Within r2SCANh, CaCuTeF (P4/nmm) (+0.75% biaxial strain in the (001) plane) is found to have a computed smallest direct gap of 2.844 eV, an energy relative to the unstrained cell of 0.656 meV/atom and a mean in-plane stress, positive in tension of 0.734 GPa.

Within DD-PBE0, CHf2N4 (P-3m1, #164) (ε_[0001] = -2%, uniaxial) is found to have a computed smallest direct gap of 3.728 eV.